Calculated properties

| formula | case | theory | remark | result |
|---|---|---|---|---|
| bare β-Si<sub>3</sub>N<sub>4</sub> (0001) surface | F atom (in F3W; bonded to W, and to Si of the surface) of the adsorbed product of the step WF5* → WF4* + F* (earlier: WF6 dissociates at its bond to F), coverage 0.67 per nm² | r²SCAN+rVV10 | the surface is metastable, as it has a lower form; the product may have lower forms | r(F-W) 2.47 angstrom; F–Si bond length to the surface 1.60 angstrom; vertical position with respect to the top non-H surface atom prior to adsorption 1.0 angstrom |
| hydroxylated rutile SnO<sub>2</sub>(110) with terminal OH groups at 4.7 per nm² and bridging OH groups at 4.7 per nm² | F atom (in F5W; bonded to W) of the adsorbed product of the step O-H* + WF6 → O-WF5* + HF, coverage 0.78 per nm² | r²SCAN+rVV10 | the product may have lower forms | r(F-W) 1.87 angstrom; vertical position with respect to the top non-H surface atom prior to adsorption 3.6 angstrom |
| hydroxylated MgO(111) surface with 13.1 bridging OH groups per nm² | F atom (in F5W; bonded to W; accepting 2 H bonds from O; one of 5 alike) of reacted WF6 (split into F5OW (with O from the slab, with no bond to the surface) and F (on Mg)), coverage 1.09 per nm² | r²SCAN+rVV10 | other products may be lower | r(F-W) 1.92 angstrom; d<sub>min</sub>(H···A) for H-bonds accepted from O 1.95 angstrom; vertical position with respect to the top non-H surface atom prior to adsorption 2.2 angstrom |